ordered SiTe0.25S1.75 in P1 by rev-vdW-DF2 (remark: doubtful: the cell and its end members may not have kept one structure) → energy of mixing from SiS2 and SiTe2 in the Ibam structure 15.50 meV/atom
SiTeS in C2 by PET-OMat-S+D3(BJ) (machine-learned potential) (remark: doubtful: the cell and its end members may not have kept one structure) → energy of mixing from SiS2 and SiTe2 in the Ibam structure 40.27 meV/atom